amorphous Si3N4 with 4.3 NH2 and 4.3 NH per nm², reaction N-H* + IMe → N* and (IMe·H)* (IMe = 1,3-dimethylimidazol-2-ylidene), 1.16 nm² cell, gas at 10 Pa | transition-state theory on rev-vdW-DF2//r2SCAN+rVV10 (remark: this method missed its lab check on sticking probabilities; its edge-sharing tetrahedra may be unusually reactive; one patch of a glass that a learned potential made; the slab has a lower form) | Arrhenius activation energy at 250 °C, relative to the adsorbed state: 0.33 eV | base-10 logarithm of the unimolecular rate constant from the adsorbed state in s⁻¹ at 250 °C: 8.1 | base-10 logarithm of the reverse rate coefficient in s⁻¹ at 250 °C: 12.9 | log10 of the forward rate per site in s⁻¹ at 250 °C, ignoring the reverse reaction: 3.5
bare Ru(0001) surface, reaction SiH2(NEt2)2 → SiH(NEt2)2* + H* (SiH2(NEt2)2 = bis(diethylamino)silane) at a full inhibitor layer of (dimethylamino)trimethylsilane (bound by SiMe3(NMe2) → SiC5H14N* + ½ H2; 1.9 per nm²), less one molecule per cell,, 1.57 nm² supercell, gas pressure 10 Pa | transition-state theory on rev-vdW-DF2//r2SCAN+rVV10 (remark: not checked against measurements; the inhibitors move aside, over an unknown barrier; with estimated vibrations) | Arrhenius activation energy at 250 °C, relative to the adsorbed state: 0.03 eV | base-10 logarithm of the unimolecular rate constant from the adsorbed state in s⁻¹ at 250 °C: 12.8 | base-10 logarithm of the reverse rate coefficient in s⁻¹ at 250 °C: 11.7 | decadic logarithm of the reaction probability per incident molecule at 250 °C: 0.0
bare Mo(110) surface, reaction Ru(tmm)(CO)3 → C7H5O3Ru* + H* (by C-H scission; Ru(tmm)(CO)3 = tricarbonyl(trimethylenemethane)ruthenium) at a full inhibitor layer of butanethiol (bound by BuSH → C4H9S* + ½ H2; 5.9 per nm²), less one molecule per cell,, 1.54 nm² supercell, gas pressure 10 Pa | transition-state theory on r2SCAN+rVV10 (remark: not checked against measurements; an unconfirmed saddle; with estimated vibrations) | Arrhenius activation energy at 250 °C, relative to the adsorbed state: 0.52 eV | log10 of the first-order pre-exponential factor for reaction of the adsorbed species in s⁻¹ at 250 °C: 10.6 | base-10 logarithm of the unimolecular rate constant from the adsorbed state in s⁻¹ at 250 °C: 5.7 | base-10 logarithm of the reverse rate coefficient in s⁻¹ at 250 °C: 5.1 | decadic logarithm of the reaction probability per incident molecule at 250 °C: -9.7
amorphous Al₂O₃ with 7.2×10¹⁴ OH/cm², reaction [C5H7O2]* + Mo(C6H6)2 → [C5H7O2]Mo(C6H6)* + C6H6 at a full inhibitor layer of acetylacetone (enol) (bound by Hacac + OH* → C5H7O2* + H2O; 3.6 per nm²), 1.11 nm² supercell, gas pressure 10 Pa | transition-state theory on optB88-vdW//r2SCAN+rVV10 (remark: not checked against measurements; from a constrained structure, not a true saddle; one patch of a glass that a learned potential made; the slab has a lower form; the top may be a constrained point on the way into the layer; the true top may be higher; with estimated vibrations) | Arrhenius activation energy at 250 °C, relative to the adsorbed state: 1.69 eV | base-10 logarithm of the unimolecular rate constant from the adsorbed state in s⁻¹ at 250 °C: -2.8